{"compound": "alpha-mercurous molybdate", "space_group": "C2/c", "system": "n-type conduction", "method": "HSE06 with spin–orbit coupling", "peak τ-scaled power factor σS²/τ at 300 K [×10¹⁰ W/(m K² s)]": 15, "peak τ-scaled power factor σS²/τ at 600 K [×10¹⁰ W/(m K² s)]": 38, "peak τ-scaled power factor σS²/τ at 900 K [×10¹⁰ W/(m K² s)]": 59}
{"compound": "pyrochlore Pt2In2O7", "system": "positive charge carriers (holes)", "method": "HSE06 with spin–orbit coupling", "peak τ-scaled power factor σS²/τ at 300 K [×10¹⁰ W/(m K² s)]": 5.2, "peak τ-scaled power factor σS²/τ at 600 K [×10¹⁰ W/(m K² s)]": 14, "peak τ-scaled power factor σS²/τ at 900 K [×10¹⁰ W/(m K² s)]": 21}
{"compound": "Pb3SnTe4", "space_group": "P4/mmm", "system": "holes", "method": "r2SCAN with spin–orbit coupling", "remark": "The undoped crystal's own electrons and holes change the coefficient by 10 μV/K or more up to 10¹⁹ per cm³ at 300 K, up to 10¹⁹ at 600 K and up to 10²⁰ at 900 K, and the second set's often at heavier doping and lower temperature too. Those values, of which some even have their sign reversed, hang on the gap, and on giving electrons and holes the same relaxation time. r2SCAN usually makes a gap too narrow. HSE06 gives these bands a gap of 0.06 eV", "peak τ-scaled power factor σS²/τ at 300 K [×10¹⁰ W/(m K² s)]": 29, "peak τ-scaled power factor σS²/τ at 600 K [×10¹⁰ W/(m K² s)]": 63, "peak τ-scaled power factor σS²/τ at 900 K [×10¹⁰ W/(m K² s)]": 93}
{"compound": "BaAu2O4", "space_group": "I41/a", "system": "n-type conduction", "method": "HSE06 with spin–orbit coupling", "remark": "The electrons are so heavy that they may hop rather than move in bands, which the calculation assumes", "peak τ-scaled power factor σS²/τ at 300 K [×10¹⁰ W/(m K² s)]": 9.6, "peak τ-scaled power factor σS²/τ at 600 K [×10¹⁰ W/(m K² s)]": 14, "peak τ-scaled power factor σS²/τ at 900 K [×10¹⁰ W/(m K² s)]": 15}
{"compound": "La3Y13O24", "space_group": "C2", "system": "n-type conduction", "method": "r2SCAN with spin–orbit coupling", "peak τ-scaled power factor σS²/τ at 300 K [×10¹⁰ W/(m K² s)]": 3.1, "peak τ-scaled power factor σS²/τ at 600 K [×10¹⁰ W/(m K² s)]": 7.6, "peak τ-scaled power factor σS²/τ at 900 K [×10¹⁰ W/(m K² s)]": 11}
{"compound": "Tl2TeCl6", "space_group": "Fm-3m", "system": "positive charge carriers (holes)", "method": "r2SCAN with spin–orbit coupling", "peak τ-scaled power factor σS²/τ at 300 K [×10¹⁰ W/(m K² s)]": 20, "peak τ-scaled power factor σS²/τ at 600 K [×10¹⁰ W/(m K² s)]": 29, "peak τ-scaled power factor σS²/τ at 900 K [×10¹⁰ W/(m K² s)]": 32}
{"compound": "TaMnCoAl", "space_group": "F-43m", "system": "n-type conduction", "method": "HSE06 with spin–orbit coupling", "peak τ-scaled power factor σS²/τ at 300 K [×10¹⁰ W/(m K² s)]": 19, "peak τ-scaled power factor σS²/τ at 600 K [×10¹⁰ W/(m K² s)]": 62, "peak τ-scaled power factor σS²/τ at 900 K [×10¹⁰ W/(m K² s)]": 100}
{"compound": "KScO2", "space_group": "R-3m", "system": "n-type conduction", "method": "r2SCAN with spin–orbit coupling", "peak τ-scaled power factor σS²/τ at 300 K [×10¹⁰ W/(m K² s)]": 13, "peak τ-scaled power factor σS²/τ at 600 K [×10¹⁰ W/(m K² s)]": 35, "peak τ-scaled power factor σS²/τ at 900 K [×10¹⁰ W/(m K² s)]": 61}